Calculated properties

Q: What does HSE06-D3(BJ)//r2SCAN+rVV10 give for H2 adsorbed on NH2/NH-terminated a-Si3N4 (4.3 and 4.3 groups/nm², respectively) following N–H* + WF6(g) → N–WF5* + HF(g) (surface cell area 1.16 nm²) (remark: not checked against measurements; one patch of a glass that a learned potential made; the precursor's own reaction is doubtful; the slab has a lower form)?
A: The ΔE_ads for the molecularly adsorbed state (negative = stable) is -0.10 eV.

Q: What does r2SCAN+rVV10 give for (1-ethyl-1,4-cyclohexadiene)(ethylbenzene)ruthenium adsorbed on a full inhibitor layer of acetylacetone (enol) (bound by Hacac → C5H7O2* + ½ H2; 2.5 per nm²), less one molecule per cell, on bare Ru(0001) surface (surface cell area 1.57 nm²) (remark: not checked against measurements)?
A: The ΔE_ads for the molecularly adsorbed state (negative = stable) is -1.29 eV.

Q: What does optB88-vdW//r2SCAN+rVV10 give for 1-octanethiol adsorbed on methylated a-SiO2 (SiOCH model) with 2.8 Si-CH3 and 1.4 OH per nm² (surface cell area 2.90 nm²) (remark: not checked against measurements; one patch of a glass that a learned potential made; the slab may have a lower form)?
A: The ΔE_ads for the molecularly adsorbed state (negative = stable) is -1.14 eV.

Q: What does HSE06-D3(BJ)//r2SCAN+rVV10 give for bis(tert-butylimido)bis(dimethylamido)molybdenum adsorbed on amorphous MoO3 slab with a surface OH density of 4.1 per nm², modeling the native oxide on molybdenum (surface cell area 1.46 nm²) (remark: not checked against measurements; an electron probably moves on adsorption; one patch of a glass that a learned potential made; the adsorbed molecule is an ion)?
A: The ΔE_ads for the molecularly adsorbed state (negative = stable) is -1.75 eV.

Task: estimate the optB88-vdW//r2SCAN+rVV10 result for N,N-dimethylaniline adsorbed on bare Mo(110) surface (surface cell area 1.12 nm²) (remark: not checked against measurements).
Answer: ΔE_ads for the molecularly adsorbed state (negative = stable) -3.03 eV

Task: estimate the rev-vdW-DF2//r2SCAN+rVV10 result for H2 adsorbed on hydroxylated monoclinic ZrO2(-111), with 4.5 bridging OH per nm², carrying the product of O-H* + RuO4 → O-RuO3(OH)* (1.33 nm² cell) (remark: not checked against measurements).
Answer: ΔE_ads for the molecularly adsorbed state (negative = stable) -0.07 eV

Q: What does rev-vdW-DF2//r2SCAN+rVV10 give for HfCl4 adsorbed on a full inhibitor layer of 3-hexyne (bound by hexyne → C6H9* + H*; 2.6 per nm²), less one molecule per cell, on clean (001) surface of C54-type TiSi2 (surface cell area 1.57 nm²) (remark: not checked against measurements; the slab has a lower form)?
A: The ΔE_ads for the molecularly adsorbed state (negative = stable) is -3.07 eV.

Q: What does rev-vdW-DF2//r2SCAN+rVV10 give for HfCl4 adsorbed on a full inhibitor layer of bis(dimethylamino)dimethylsilane (bound by SiMe2(NMe2)2 + H* → SiC4H12N* + C2H7N; 3.1 per nm²) on a-Ta2O5 slab with 4.7 surface OH per nm² (surface cell area 1.27 nm²) (remark: not checked against measurements; one patch of a glass that a learned potential made; the slab has a lower form)?
A: The ΔE_ads for the molecularly adsorbed state (negative = stable) is -0.39 eV.

Task: estimate the RPBE//r2SCAN+rVV10 result for butanethiol adsorbed on bare Co(0001) surface (surface cell area 0.84 nm²) (remark: not checked against measurements).
Answer: ΔE_ads for the molecularly adsorbed state (negative = stable) -0.18 eV

Q: What does r2SCAN+rVV10 give for H2 adsorbed on amorphous WO3 with 4.1 OH/nm² (model of the native oxide on W) (surface cell area 1.46 nm²) (remark: not checked against measurements; one patch of a glass that a learned potential made)?
A: The ΔE_ads for the molecularly adsorbed state (negative = stable) is -0.10 eV.

Q: What does ωB97M-V//r2SCAN+rVV10 give for Mo(CO)6 adsorbed on a full inhibitor layer of CF3COOH (bound by CF3COOH + OH* → C2O2F3* + H2O; 3.6 per nm²), less one molecule per cell, on amorphous Al2O3 with 7.2 OH per nm² (1.11 nm² cell) (remark: not checked against measurements; one patch of a glass that a learned potential made; the slab has a lower form)?
A: The ΔE_ads for the molecularly adsorbed state (negative = stable) is -1.12 eV.

Task: estimate the rev-vdW-DF2//r2SCAN+rVV10 result for bis(ethylcyclopentadienyl)ruthenium adsorbed on a full inhibitor layer of hexafluoroacetylacetone (enol) (bound by Hhfac → C5HO2F6* + ½ H2; 2.7 per nm²) on bare Cu(111) (1.48 nm² cell) (remark: not checked against measurements; the inhibitors move aside, over an unknown barrier).
Answer: ΔE_ads for the molecularly adsorbed state (negative = stable) -0.44 eV

Task: estimate the r2SCAN+rVV10 result for bis(ethylbenzene)molybdenum adsorbed on a full inhibitor layer of butanal (bound by butanal → C4H7O* + ½ H2; 4.0 per nm²) on bare W(110) surface (surface cell area 1.48 nm²) (remark: not checked against measurements).
Answer: ΔE_ads for the molecularly adsorbed state (negative = stable) -0.81 eV

Task: estimate the r2SCAN+rVV10 result for H2 adsorbed on Si(100)-(2×1), with one H on each dimer atom, carrying the product of MoO2Br2 → MoOBr2(H)* + O* (with what it took from the surface in brackets) (surface cell area 1.18 nm²) (remark: not checked against measurements).
Answer: ΔE_ads for the molecularly adsorbed state (negative = stable) -0.05 eV

Q: What does rev-vdW-DF2//r2SCAN+rVV10 give for MoCl5 adsorbed on a full inhibitor layer of ethanol (bound by EtOH → C2H5O* + ½ H2; 6.7 per nm²), less one molecule per cell, on bare TiN(100) (1.78 nm² cell) (remark: not checked against measurements)?
A: The ΔE_ads for the molecularly adsorbed state (negative = stable) is -2.02 eV.

Q: What does optB88-vdW//r2SCAN+rVV10 give for tetrakis(dimethylamido)hafnium adsorbed on a full inhibitor layer of bis(dimethylamino)dimethylsilane (bound by SiMe2(NMe2)2 + H* → SiC4H12N* + C2H7N; 2.0 per nm²) on a-TiO2 slab with 4.1 surface OH per nm² (surface cell area 1.46 nm²) (remark: not checked against measurements; one patch of a glass that a learned potential made)?
A: The ΔE_ads for the molecularly adsorbed state (negative = stable) is -1.16 eV.

Task: estimate the optB88-vdW//r2SCAN+rVV10 result for methoxo(methyl)bis(methylcyclopentadienyl)hafnium adsorbed on a full inhibitor layer of butanethiol (bound by BuSH + OH* → C4H9S* + H2O; 3.3 per nm²) on a-HfO2 slab with 6.7 surface OH per nm² (surface cell area 1.19 nm²) (remark: not checked against measurements; one patch of a glass that a learned potential made).
Answer: ΔE_ads for the molecularly adsorbed state (negative = stable) -1.32 eV